Calculated properties

Q: What does DD-PBE0 on HSE06 geometries give for the N_O-La_Zr complex in tetragonal ZrSiO₄ [#141] (q = 0, S = 1, approx. Cs point group) (remark: such values missed their lab check; the ground state is unsure; not corrected for spin contamination)?
A: The zero-field splitting D (spin-spin part only) is 45785 MHz and the size of the zero-field splitting E (spin-spin part only) is 332 MHz.

Task: estimate the r²SCAN result for O vacancy close to the Ge(001)/HfO₂ interface (1.1 Å into the amorphous HfO2 from interface 2, the lower (001) face of Ge against HfO2, at a site bonded to 1 Ge + 1 Hf, Fermi level at the VBM of Ge, against O2 molecules) (remark: one site in one model; includes a wider rearrangement of the stack; a nearby site is lower; a lower state of another sort isn't counted; not converged with the cell's size; not checked against measurements).
Answer: formation energy (charge 0) 3.13 eV

Task: estimate the binary-encounter-Bethe (BEB) theory on G0W0 levels//ωB97X-D3(BJ) result for gaseous GeH3(iBu) (name: isobutylgermane) (remark: this method missed its lab check).
Answer: peak total electron-impact ionization cross section 16.5 Å²

Q: What does r²SCAN give for the antipolar Pbca phase of Hf₀.₇₅Zr₀.₂₅O₂ with 6.25% Ge substitution on the cation sublattice (zero external stress, random alloy modelled by one Hf₂₃Zr₇Ge₂O₆₄ SQS) (remark: not checked against measurements)?
A: The shortest edge of the pseudocubic cell is 5.009 Å, the middle edge of the pseudocubic cell is 5.056 Å and the longest edge of the pseudocubic cell is 5.207 Å.